DFT results

| Crystal | Symmetry | Case | Method | Remark | Result |
|---|---|---|---|---|---|
| Cu₄PdCa₂Ge₃ | P4̄m2 | neutral Ge self-interstitial (Geᵢ), cell size N_atoms = 30 | DFT (r2SCAN) | - | DOS near EF (about ±0.4 eV) 0.360 states/eV per atom |
| La3Y5S8 | R-3m | neutral La vacancy, 32-atom cell, from the pure elements | DFT (LDA) | doubtful: it includes the strain energy of another functional's geometry | formation energy E_f 2.4 eV |
| RuB₂ | Pmmn | Ti-on-Ru substitution (Ti_Ru), 1 in every 8 substituted | AM05 | doubtful: it includes the strain energy of another functional's geometry | substitutional energy -0.8 eV |
| Ag₃Ni₄Co | Cmmm | - | DFT (PBEsol) | - | bulk modulus 172 GPa |
| (110) BeCsCl₃ surface | C2/m | 14.0 Å thick film | hybrid DFT (HSE06) | - | avg. NN distance rNN 2.300 angstrom; geometric slab thickness excluding atomic radii 12.57 angstrom; smallest interatomic separation 1.948 angstrom |
| MoTa₂ZrS₈ | Pmm2 | - | SCAN+rVV10 | doubtful: a missing or small moment may come from starting with too little spin, or none | DOS near EF (about ±0.4 eV) 0.480 states/eV per atom; maximum spin magnetic moment on a single atom 0.000 μB |
| (111) In₈Ag₃Au surface | Pm3̄m | 11.4 Å thick film | DFT (r2SCAN) | doubtful | E_vac − EF 4.1 eV |
| (100) Al₂O₃ surface | Cmc2₁ | 9.7 Å thick film | optB88-vdW | - | ionization potential (IP) 8.8 eV |
| Na2NiO2 | Cmc21 | Co substituting for Ni, 1 in 6 | DFT (r2SCAN) | - | total magnetization of the cell 3 μB; maximum spin magnetic moment on a single atom 2.510 μB |
| YLa₄Mg₃ | P4/mmm | - | r²SCAN+SOC | - | DOS near EF (about ±0.2 eV) 1.187 states/eV per atom |
| Pt6AuGa | P4/mmm | - | GAM | - | DOS near EF (about ±0.4 eV) 0.897 states/eV per atom |
| NiTi₂ | I4/mcm | - | hybrid DFT (HSE06) | - | calculated bandgap energy 0.0 eV |
| Mg4Ir2GeSi | P-6m2 | - | r²SCAN+SOC | - | DOS near EF (about ±0.2 eV) 0.257 states/eV per atom |
| Al₆Cu₂MoNb₃ | P3m1 | - | OFR2 | doubtful: it includes the strain energy of another functional's geometry | heat of formation -0.4 eV per atom |
| (001) CdInBr₃ surface | Pnma | 15.1 Å thick film | N12 | - | ionization potential (IP) 5.4 eV |
| W₃PN₂ | P6̄2c | - | DFT (r2SCAN) | - | crystallographic density Dx 14.33 g/cc; avg. NN distance rNN 2.261 angstrom; a 5.215 angstrom; unit cell dimension c 6.008 angstrom; average nearest-neighbor distance around N (CN = 6) 2.280 angstrom; average nearest-neighbor distance around P (CN = 6) 2.336 angstrom |
| Mg₆SrGe₂ | P4/mmm | As-on-Ge substitution (As_Ge), 1 in every 8 substituted | PET-OMAD-S (machine-learned potential) | - | substitutional energy -0.6 eV |
| (001) NiIr₂ surface | I4/mmm | 5.4 Å thick film | vdW-DF3-opt1 | - | DOS near EF (about ±0.2 eV) 1.563 states/eV per atom |
| (010) Sn₃Pt₂MgSr₂ surface | Cm | 6.6 Å thick film | DFT (PBEsol) | - | E_vac − EF 3.6 eV |
| SnSrS₂ | Cm | - | DFT (r2SCAN) | - | heat of formation -1.5 eV per atom |
| Hf3ZrO8 | I-42m | neutral O vacancy (next to 1 Hf and 1 Zr), 24-atom cell | DFT (r2SCAN) | - | maximum host-atom displacement 0.174 angstrom |
| InRh₂La₂ | Cmce | - | DFT (r2SCAN) | - | heat of formation -0.8 eV per atom |
| Li2RhGa | F-43m | neutral Rh vacancy, 32-atom cell, from the pure elements | SCAN+rVV10 | doubtful: the cell isn't fully relaxed | formation energy E_f 1.4 eV |
| (100) LiNaTe surface | P4/nmm | 6.7 Å thick film | PET-OMAD-S (machine-learned potential) | - | surface energy γ 0.4 J m-2 |
| TeSe₃O₈ | C2 | - | DFT (PBEsol) | - | heat of formation -0.8 eV per atom |
| 1T-NbS2 | P-3m1 | - | HSE06+D3(BJ) | - | volume per atom 18 Å3/atom |
| La₂RbCsO₄ | P6̄m2 | Ba-on-La substitution (Ba_La), 1 in every 8 substituted | r²SCAN+D3(BJ) | - | total magnetization of the cell 1 μB; maximum spin magnetic moment on a single atom 0.159 μB |
| Nb₃Ti₂CN₄ | P6̄m2 | neutral vacant Ti site (Va_Ti), vs. pure elements, 40 atoms/cell | PET-OMat-S (machine-learned potential) | - | formation energy E_f 3.8 eV |
| Ga4Al2AsSb5 | C2 | - | r²SCAN+D3(BJ)-ATM | - | hole effective mass (harmonic mean over directions) 0.127 m0 |
| (101̄0) hexagonal Na₃P surface | P6₃/mmc | 17.1 Å thick film | PET-OMat-S (machine-learned potential) | - | surface energy γ 0.7 J m-2 |
| W₂ZrO₈ | Pmn2₁ | neutral antisite W on the Zr sublattice (W_Zr), cell size N_atoms = 44 | r²SCAN+rVV10 | - | total magnetization of the cell 2 μB; maximum spin magnetic moment on a single atom 0.861 μB |
| BeAs₂ | C2/c | Sb-on-As substitution (Sb_As) (site 2 of 5), 1 in every 16 substituted | DFT (PBEsol) | - | substitutional energy 0.4 eV |